Computed values

SeOCl₂ [No. 2]; r2SCAN+D4; density: 2.76 g/cm³; energy above competing phases: 6 meV/atom
ZrMn2FeIr4 [I4/mmm]; r2SCAN; density: 14.32 g/cm³; cohesive energy: 6.14 eV/atom; states at Fermi level: 0.334 per eV per atom
Pb2WO5 [Cc]; r2SCAN; density: 9.29 g/cm³; cohesive energy: 5.34 eV/atom
AlCaKF₆ [No. 131]; PBE; density: 2.64 g/cm³; energy above competing phases: 14 meV/atom; cohesive energy: 4.99 eV/atom
TiGeSb [No. 62]; r2SCAN; density: 7.06 g/cm³; energy above competing phases: 43 meV/atom; cohesive energy: 4.10 eV/atom; states at Fermi level: 0.52 per eV per atom
CaO2 [P2/c]; r2SCAN; density: 3.21 g/cm³; cohesive energy: 4.75 eV/atom; vs measured: CaO2 (I4/mmm): density 3.23 g/cm³
Rb3Co2O5 [Cmc21]; r2SCAN+U; density: 4.05 g/cm³; energy above competing phases: 20 meV/atom
PtRbCsAs₂ [No. 63]; r2SCAN; density: 5.65 g/cm³; energy above competing phases: 26 meV/atom; cohesive energy: 3.19 eV/atom
La2ZnNiO6 [R-3]; r2SCAN+U; density: 7.19 g/cm³; energy above competing phases: 2 meV/atom
OsWSi₃ [No. 107], spin-paired calculation; r2SCAN; density: 11.49 g/cm³; cohesive energy: 6.19 eV/atom; states at Fermi level: 0.26 per eV per atom
cubic CsSnBr3 [Pm-3m]; r2SCAN; density: 4.13 g/cm³; energy above competing phases: -4 meV/atom; cohesive energy: 2.94 eV/atom
CrNa₂O₃ [No. 36]; r2SCAN; density: 2.97 g/cm³; energy above competing phases: 41 meV/atom; cohesive energy: 4.40 eV/atom
AlWMn₂ [No. 225]; r2SCAN; density: 9.34 g/cm³; energy above competing phases: 85 meV/atom; cohesive energy: 4.58 eV/atom; states at Fermi level: 0.38 per eV per atom
RhNbGe [No. 62]; r2SCAN; density: 9.66 g/cm³; energy above competing phases: -114 meV/atom; cohesive energy: 5.92 eV/atom; states at Fermi level: 0.20 per eV per atom
GaNi₃Mg₂H₂ [No. 123]; r2SCAN; density: 5.70 g/cm³; cohesive energy: 3.34 eV/atom; states at Fermi level: 0.294 per eV per atom
InYF₆ [No. 148]; r2SCAN; density: 3.62 g/cm³; energy above competing phases: 53 meV/atom; cohesive energy: 5.07 eV/atom
PbTa₃ [No. 223]; r2SCAN; density: 16.35 g/cm³; energy above competing phases: 213 meV/atom; cohesive energy: 6.46 eV/atom; states at Fermi level: 1.01 per eV per atom
Ga₂CaLiGe₂ [No. 164]; PBE; density: 4.63 g/cm³; energy above competing phases: 35 meV/atom; cohesive energy: 3.07 eV/atom; states at Fermi level: 0.23 per eV per atom
LiAuO2 [C2/m]; r2SCAN+rVV10; density: 8.89 g/cm³; energy above competing phases: 79 meV/atom; cohesive energy: 3.75 eV/atom
HoTiSi [P4/nmm]; r2SCAN; density: 6.56 g/cm³; energy above competing phases: -35 meV/atom; states at Fermi level: 0.41 per eV per atom
ErSmLi₂Te₄ [No. 166]; optB86b-vdW; density: 6.15 g/cm³; energy above competing phases: 2 meV/atom
BaCuTe2 [P21/c]; r2SCAN+rVV10; density: 6.45 g/cm³; energy above competing phases: 71 meV/atom; cohesive energy: 3.86 eV/atom; states at Fermi level: 0.11 per eV per atom
Rb₂SiAs₂ [No. 72]; r2SCAN; density: 3.57 g/cm³; energy above competing phases: -115 meV/atom; cohesive energy: 2.96 eV/atom
LiIn2AlS5 [P21]; PBE; density: 3.21 g/cm³; energy above competing phases: 13 meV/atom; cohesive energy: 3.65 eV/atom
AcMoO3 [R-3c]; r2SCAN; density: 8.98 g/cm³; cohesive energy: 6.32 eV/atom
CsGeF₅ [No. 176]; PBE; density: 3.30 g/cm³; energy above competing phases: 2 meV/atom; cohesive energy: 4.10 eV/atom
Cu3Au2O6 [C2]; r2SCAN; density: 8.12 g/cm³; energy above competing phases: 70 meV/atom; cohesive energy: 3.66 eV/atom
CdCu₂GeTe₄ [No. 121]; r2SCAN; density: 5.96 g/cm³; energy above competing phases: 10 meV/atom; cohesive energy: 2.96 eV/atom; vs measured: density 6.12 g/cm³ (stannite, 300 K, X-ray)
CaLiP [No. 194]; LAK; density: 2.24 g/cm³
ErPt2B [P6222]; r2SCAN; density: 14.76 g/cm³; energy above competing phases: -74 meV/atom; states at Fermi level: 0.19 per eV per atom
NiSmAs [No. 194]; PBE; density: 8.17 g/cm³; energy above competing phases: -20 meV/atom; states at Fermi level: 0.46 per eV per atom
VNaO₃ [No. 15]; r2SCAN+rVV10; density: 3.53 g/cm³; cohesive energy: 5.31 eV/atom; vs measured: VNaO3 (β, metamunirite, Pnma): density 2.877 g/cm³ (synthetic, specific gravity)